Simulation summary

Si₂GeO₆ [C2], -1% uniaxial strain along [010] by PBE => longest Ge–X distance (X = first-shell neighbor) 1.747 Å
Li₆Se₂ClI [P4/mmm] by r2SCAN => calculated minimum direct energy gap 4.048 eV